Relaxed structures from a DFT study of a C vacancy near the interface of SiO2 on 4H-SiC(1-100)

They can include metastable forms and reference structures, such as a clean host or a free molecule. Learned potentials proposed many of the starting structures, and made any amorphous part.

A periodic cell (C159H8O138Si224, charge +1, net moment 1 μB), relaxed in HSE06:
529
Lattice="12.3112 10.0772 0 -12.3112 10.0772 0 -0.1149 0.7693 25.09" pbc="T T T"
C -1.625 17.061 0.044
C -7.703 7.195 0.146
Si -4.684 5.176 0.2
Si 4.512 5.271 0.213
C -4.54 7.082 0.201
C 4.634 7.178 0.22
H -9.279 10.024 0.165
H 3.032 10.014 0.197
Si 4.531 15.357 0.18
C 1.484 17.247 0.215
Si 1.473 5.284 0.333
C 1.495 7.175 0.268
Si -1.58 15.19 0.273
Si -4.707 15.263 0.289
Si 1.484 15.357 0.299
Si -1.567 5.149 0.374
C -1.564 7.041 0.392
Si 9.075 7.901 0.361
O 7.592 6.959 0.681
Si 3.015 2.776 1.126
Si -9.263 7.757 1.119
Si -6.146 7.775 1.054
C 9.136 9.626 1.093
Si 3.025 12.857 1.127
C -6.248 14.666 1.087
C -3.166 14.664 1.143
C 6.074 14.656 1.063
Si -0.109 17.797 1.051
Si -0.03 2.637 1.156
Si -3.138 2.711 1.235
C -0.018 4.526 1.189
C -3.164 4.551 1.151
C 3.024 4.67 1.209
Si -3.097 7.762 1.214
Si -0.031 7.759 1.212
Si 3.043 7.757 1.176
Si 6.073 7.752 1.243
C -9.28 9.626 1.188
C -0.079 9.638 1.213
C 3.036 9.623 1.223
C 6.167 9.615 1.173
C -6.146 9.662 1.167
C -3.12 9.661 1.195
Si -0.023 12.734 1.156
Si -6.221 12.762 1.16
Si -3.136 12.785 1.24
Si 6.083 12.774 1.162
C -0.031 14.631 1.15
C 3.033 14.751 1.184
C -0.116 19.682 1.151
C 1.512 2.07 2.024
Si -10.838 10.249 2.023
Si -7.729 10.276 2.022
C -7.771 12.179 2.01
C 1.52 12.17 2.034
C 4.545 12.171 2.023
C -1.591 2.049 2.055
Si 10.691 10.219 2.057
Si -4.65 10.269 2.101
Si -1.593 10.268 2.108
Si 1.489 10.274 2.061
Si 4.575 10.275 2.052
Si 7.655 10.252 2.088
C 7.628 12.148 2.066
C -4.683 12.171 2.08
C -1.576 12.171 2.075
Si -6.209 5.22 2.881
Si -3.139 5.216 2.93
Si 6.085 5.208 2.933
C -6.17 7.119 2.852
Si -3.135 15.272 2.946
Si -0.048 15.28 2.927
Si 3.034 15.327 2.945
C -0.069 17.178 2.859
C 3.042 17.213 2.904
Si -0.038 5.194 2.961
Si 3.028 5.243 2.974
C -3.112 7.111 2.96
C -0.035 7.096 2.963
C 3.035 7.132 2.954
C 6.086 7.11 2.967
C -3.13 17.124 3.123
Si -1.584 2.69 3.826
Si 1.498 2.695 3.813
C -4.677 4.59 3.804
C -1.594 4.58 3.817
C 4.564 4.589 3.83
Si -4.657 7.736 3.817
Si -1.574 7.733 3.849
Si 1.494 7.745 3.85
Si -7.72 7.75 3.777
C -10.833 9.626 3.801
C -7.729 9.638 3.8
C 1.489 9.635 3.836
C 4.578 9.64 3.828
C 7.656 9.626 3.845
C 10.714 9.618 3.826
Si -7.757 12.776 3.809
Si -4.671 12.774 3.845
Si -1.574 12.775 3.843
Si 1.501 12.789 3.818
Si 4.558 12.788 3.811
Si 7.642 12.78 3.832
C -4.681 14.661 3.818
C -1.586 14.657 3.819
C 1.493 14.679 3.829
C 4.574 14.678 3.804
Si -1.56 17.817 3.819
Si 1.484 17.818 3.78
C 1.498 4.586 3.853
Si 7.628 7.749 3.852
Si 4.554 7.754 3.858
C -4.652 9.625 3.852
C -1.583 9.624 3.862
Si -0.048 0.181 4.705
C -0.045 2.075 4.701
Si -9.282 10.252 4.688
Si -6.201 10.259 4.71
Si -3.117 10.257 4.742
Si -0.042 10.261 4.734
Si 3.029 10.268 4.717
Si 6.111 10.269 4.719
Si 9.194 10.256 4.732
C -9.286 12.148 4.697
C -6.213 12.152 4.694
C -3.119 12.155 4.72
C -0.037 12.157 4.713
C 3.029 12.162 4.704
C 6.102 12.158 4.692
C 9.189 12.151 4.713
Si -4.664 5.224 5.588
Si -1.585 5.22 5.599
Si 1.492 5.221 5.628
Si 4.571 5.221 5.609
C -7.725 7.123 5.563
C -4.655 7.116 5.59
C -1.576 7.112 5.615
C 1.498 7.117 5.626
C 4.572 7.119 5.618
C 7.653 7.115 5.617
Si -4.662 15.299 5.603
Si -1.581 15.299 5.596
Si 1.49 15.304 5.606
Si 4.576 15.304 5.582
C -1.571 17.191 5.6
C 1.49 17.197 5.575
Si -0.049 2.703 6.479
Si 3.026 2.699 6.472
C -3.118 4.592 6.479
C -0.056 4.591 6.499
C 3.036 4.59 6.505
Si -6.19 7.743 6.471
Si -3.116 7.741 6.494
Si -0.046 7.739 6.514
Si 3.036 7.741 6.513
Si 6.115 7.746 6.499
C -9.28 9.627 6.466
C -6.192 9.63 6.477
C -3.108 9.629 6.507
C -0.042 9.628 6.504
C 3.033 9.631 6.49
C 6.121 9.632 6.485
C 9.204 9.629 6.497
Si -6.2 12.777 6.464
Si -3.111 12.781 6.496
Si -0.046 12.783 6.486
Si 3.028 12.785 6.475
Si 6.113 12.782 6.462
Si 9.199 12.781 6.49
C -6.202 14.666 6.473
C -3.113 14.671 6.483
C -0.052 14.672 6.494
C 3.038 14.675 6.487
C 6.108 14.669 6.461
Si -3.108 17.819 6.495
Si -0.038 17.819 6.493
Si 3.042 17.816 6.464
C -0.045 19.706 6.48
Si -7.737 10.256 7.347
C -7.737 12.151 7.322
C -4.658 12.156 7.35
C 4.576 12.155 7.323
C 7.654 12.155 7.348
C -1.572 2.085 7.39
C 1.481 2.076 7.351
Si -10.819 10.26 7.364
Si -4.651 10.261 7.371
Si -1.571 10.265 7.402
Si 1.493 10.263 7.385
Si 4.577 10.261 7.362
Si 7.664 10.263 7.373
Si 10.742 10.265 7.391
C -1.57 12.164 7.396
C 1.484 12.157 7.358
C -6.176 7.116 8.238
Si -6.197 15.3 8.242
Si 6.112 15.302 8.23
Si -3.111 5.227 8.261
Si -0.061 5.224 8.284
Si 3.042 5.22 8.292
C -3.11 7.12 8.268
C -0.049 7.116 8.295
C 3.05 7.115 8.29
C 6.137 7.115 8.259
Si -3.107 15.305 8.265
Si -0.057 15.302 8.278
Si 3.042 15.3 8.276
C -3.105 17.198 8.268
C -0.046 17.195 8.277
C 3.049 17.194 8.254
Si 1.475 2.696 9.123
C -4.665 4.594 9.088
C 1.477 4.586 9.15
Si -7.699 7.731 9.133
C -10.82 9.629 9.143
C -7.725 9.615 9.11
C -4.638 9.633 9.14
C 4.589 9.615 9.124
C 7.676 9.633 9.142
Si -7.728 12.78 9.076
Si -4.655 12.784 9.119
Si 1.477 12.774 9.127
Si 4.584 12.782 9.077
Si 7.656 12.785 9.116
C -4.66 14.672 9.095
C 1.48 14.665 9.143
Si 1.505 17.82 9.143
Si -1.567 2.712 9.181
C -1.593 4.604 9.207
C 4.6 4.593 9.169
Si -4.646 7.748 9.15
Si -1.591 7.748 9.189
Si 1.501 7.742 9.164
Si 4.614 7.732 9.158
Si 7.671 7.748 9.159
C -1.561 9.637 9.179
C 1.491 9.629 9.161
C 10.752 9.636 9.169
Si -1.566 12.79 9.187
C -1.589 14.682 9.208
C 4.598 14.671 9.158
Si -1.585 17.825 9.183
C -9.27 12.123 9.902
C -6.21 12.147 9.948
C 3.043 12.122 9.905
C 6.103 12.147 9.947
Si -9.26 10.226 9.996
Si 3.052 10.226 10.012
Si -6.191 10.264 9.984
Si -3.101 10.273 10.046
Si 6.124 10.264 9.992
Si 9.213 10.273 10.042
C -3.122 12.156 10.014
C 9.189 12.155 10.01
C -0.023 2.097 10.103
Si -0.029 10.271 10.093
C -0.021 12.175 10.109
Si -0.028 20.347 10.08
Si -4.668 5.235 10.834
Si -4.665 15.312 10.842
Si 1.474 5.235 10.918
C -7.65 7.114 10.918
C -4.637 7.134 10.933
C 1.511 7.126 10.936
C 4.666 7.115 10.942
C 7.68 7.134 10.943
Si 1.476 15.312 10.911
C 1.512 17.203 10.919
Si 4.645 5.221 10.982
Si -1.6 5.257 11.013
C -1.608 7.151 10.994
Si -1.596 15.334 11.016
Si 4.643 15.298 10.97
C -1.604 17.228 10.99
Si -9.281 12.778 11.599
Si 3.03 12.775 11.602
C 3.028 4.588 11.735
C -6.178 9.68 11.748
Si -6.247 12.755 11.7
Si 6.065 12.757 11.697
C 3.028 14.664 11.729
C -3.194 4.564 11.767
Si 3.105 7.696 11.778
Si -6.141 7.807 11.829
Si -0.037 7.764 11.81
Si 6.18 7.808 11.848
C -9.24 9.569 11.775
C 3.072 9.568 11.793
C -3.093 9.697 11.836
C 6.139 9.681 11.757
C 9.222 9.698 11.832
Si -3.105 12.762 11.786
Si 9.207 12.763 11.78
C -6.106 14.627 11.849
C -3.192 14.641 11.775
C 6.204 14.629 11.842
Si -0.032 17.839 11.802
Si 3.105 17.774 11.758
Si -0.017 2.753 11.921
C -0.053 4.649 11.924
Si -3.146 7.821 11.876
C -0.019 9.627 11.891
Si -0.015 12.828 11.927
C -0.049 14.725 11.925
Si -3.138 17.899 11.879
C -0.018 19.703 11.877
C 1.614 2.053 12.647
Si -7.724 10.281 12.632
Si 4.592 10.284 12.642
C -7.8 12.17 12.569
C -4.712 12.202 12.622
C 4.514 12.171 12.569
C 7.601 12.205 12.618
C -1.58 2.088 12.706
Si -10.737 10.225 12.679
Si 1.573 10.219 12.702
Si -4.669 10.337 12.659
Si 7.649 10.341 12.661
C 1.616 12.126 12.657
C -1.581 12.165 12.711
Si -1.552 10.293 12.797
Si 10.764 10.293 12.787
O -3.613 4.947 13.117
O -3.614 15.025 13.126
O 3.272 6.924 13.23
O 3.276 17.002 13.209
O -0.078 7.105 13.308
O -0.074 17.178 13.301
Si 2.982 5.332 13.441
Si 2.988 15.413 13.431
O -5.931 7.519 13.46
O 6.402 7.529 13.481
O -3.351 7.576 13.507
Si -5.152 14.525 13.509
Si 7.161 14.527 13.501
O -3.333 17.66 13.514
Si 0.077 5.512 13.61
Si 0.084 15.585 13.613
H -1.651 2.48 13.729
H -1.653 12.558 13.734
O 2.128 2.525 13.927
O 2.133 12.608 13.931
O -4.996 12.914 13.86
O 7.316 12.917 13.856
H -7.687 9.83 14.037
H 4.635 9.838 14.048
Si -8.542 12.856 14.106
Si 3.775 12.863 14.103
O 1.557 5.242 14.18
O -10.552 9.728 14.21
O -4.711 9.743 14.176
O 1.758 9.708 14.232
O 7.62 9.754 14.181
O 1.567 15.326 14.179
O 4.004 4.403 14.304
Si -4.66 8.118 14.338
O 4.011 14.487 14.296
Si 7.677 8.131 14.354
O -1.479 9.835 14.371
O 10.839 9.827 14.36
O -5.643 5.13 14.842
O -0.923 5.117 14.811
O -0.908 15.174 14.818
O -5.651 15.201 14.851
O -8.077 12.163 15.462
O 4.242 12.169 15.457
Si 1.791 9.001 15.685
O 2.842 17.832 15.729
Si 1.81 19.089 15.654
O 2.814 7.734 15.794
O -4.648 7.872 15.939
Si -1.105 9.422 15.899
O 0.287 18.613 15.947
Si -1.069 19.503 15.881
O 7.709 7.902 15.961
O 0.259 8.538 15.969
O -1.246 3.125 16.441
Si -0.939 4.712 16.374
O -7.179 6.425 16.441
Si -0.936 14.759 16.38
Si -6.167 15.244 16.377
Si 6.157 15.249 16.369
O 5.122 6.422 16.456
O -1.252 13.175 16.459
O -2.337 8.697 16.619
O -2.268 18.757 16.636
O -9.982 10.104 16.745
Si -8.269 7.539 16.808
Si 4.044 7.542 16.848
O 2.327 10.091 16.773
O -0.772 10.702 16.805
O 11.578 10.725 16.761
Si -8.075 12.917 16.894
Si 4.247 12.927 16.886
O 5.529 13.878 16.944
O 2.983 3.845 17.048
O -6.792 13.871 16.954
O 2.993 13.931 17.045
O 0.496 4.954 17.125
O -2.131 5.473 17.132
O -7.637 9.039 17.067
O 4.685 9.045 17.064
O 0.492 15.001 17.143
O -2.142 15.513 17.124
O -4.829 5.266 17.238
O -4.843 15.354 17.248
Si -3.789 8.387 17.256
Si 8.597 8.371 17.277
Si -0.58 2.059 17.452
Si -0.573 12.116 17.473
Si -8.67 10.153 17.706
Si 3.658 10.164 17.708
O 0.98 12.495 17.698
O 0.953 2.464 17.761
Si 1.583 3.957 17.821
Si 1.587 13.992 17.813
O -8.09 11.654 17.912
O 4.236 11.665 17.902
Si -3.478 5.552 18.022
O -4.489 9.678 18.012
Si -3.48 15.613 18.021
O 7.995 9.66 18.105
O 3.325 17.189 18.202
O 3.388 7.134 18.276
O -3.628 7.161 18.342
O -3.584 17.217 18.352
O -1.292 2.135 18.896
O -1.22 12.234 18.942
O -3.394 4.392 19.175
O -9.048 9.589 19.181
O 3.321 9.63 19.201
O -3.424 14.48 19.195
O 1.925 4.409 19.335
O 1.911 14.374 19.347
Si -8.832 8.017 19.535
Si -4.237 10.26 19.546
Si 3.442 8.062 19.602
O -2.666 9.849 19.657
Si 8.145 10.202 19.656
O -4.366 11.923 19.87
O 8.024 11.862 19.865
O -7.323 7.8 20.047
O 9.634 9.666 20.044
O -0.277 18.324 20.2
O 4.889 7.807 20.275
O -0.547 8.223 20.343
Si -3.684 13.393 20.391
Si 8.654 13.352 20.351
Si -0.934 2.222 20.474
O 2.159 7.701 20.49
O -5.214 9.366 20.535
Si -0.965 12.267 20.538
O 7.04 9.397 20.576
O 2.335 17.637 20.555
Si 1.297 4.415 20.82
Si -1.583 9.414 20.765
Si 1.302 14.409 20.838
Si -1.291 19.457 20.812
O 0.281 3.172 20.911
O 0.479 5.804 21.011
O 11.76 10.807 20.963
O 0.277 13.177 21.003
O 0.512 15.826 20.982
Si 0.814 17.415 21.023
O -2.287 2.841 21.107
Si 0.681 7.409 21.057
Si -6.118 8.096 21.069
O -0.728 10.759 21.084
O -2.318 12.929 21.121
Si 6.196 8.123 21.166
O -5.302 6.706 21.276
O 7.127 6.797 21.301
O 7.869 14.268 21.476
O -4.353 14.384 21.559
O 2.485 4.201 21.937
O 2.503 14.216 21.94
O -2.568 8.975 21.961
Si -4.456 5.66 22.191
Si -4.325 15.872 22.239
O -1.644 18.906 22.273
O -3.021 6.433 22.399
O -6.838 8.349 22.492
O -2.866 16.604 22.49
O 0.652 7.913 22.582
O 0.735 17.895 22.563
O 5.6 8.333 22.658
Si -2.898 7.907 23.09
O -9.358 9.041 23.138
O 2.971 8.914 23.17
Si -2.395 17.96 23.282
Si 2.752 4.529 23.496
Si 2.767 14.57 23.494
Si -7.817 8.944 23.605
Si 1.434 18.863 23.632
O -4.977 5.475 23.729
Si 1.425 8.784 23.674
Si 4.503 8.914 23.671
O -11.601 10.262 23.66
O 0.794 10.299 23.723
O -7.311 10.501 23.737
O 4.099 5.441 23.787
O 8.605 8.695 23.832
O 4.928 10.495 23.772
O 7.59 11.077 23.837
O 4.103 15.491 23.767
O -4.91 15.822 23.782
O 1.463 5.428 23.921
O -4.283 8.249 23.922
O -4.652 10.995 23.878
O -1.81 10.957 23.918
O 10.461 10.993 23.879
O 1.465 15.461 23.904
H -1.625 5.501 24.055
O -1.636 8.136 24.085
H -1.652 15.28 24.057
Si -0.348 1.042 24.542
Si 9.028 11.372 24.546
O 2.864 3.278 24.566
Si -0.318 11.109 24.584
Si -6.126 11.207 24.567
Si 6.131 11.208 24.568
Si -3.233 11.297 24.622
O 2.874 13.328 24.575
O -0.091 2.65 24.76
O -0.086 12.726 24.779
O -6.342 12.819 24.762
O 5.902 12.801 24.785
O -3.237 12.922 24.83
O 9.064 12.972 24.799
